First-principles data

gaseous MoCl4(OtBu) (name: (tert-butoxo)tetrachloromolybdenum) was studied in ωB97X-D3(BJ), where its maximum Cl-Mo-O angle equals 110 °.
gaseous MoCl5(OMe2)⁺ (singlet, cation of: pentachloro(dimethyl ether)molybdenum) was studied in ωB97X-D3(BJ), where its maximum Cl-Mo-O angle equals 179 °.
gaseous MoCl3(OiPr) (name: trichloro(isopropoxo)molybdenum) was studied in ωB97X-D3(BJ), where its maximum Cl-Mo-O angle equals 116 °.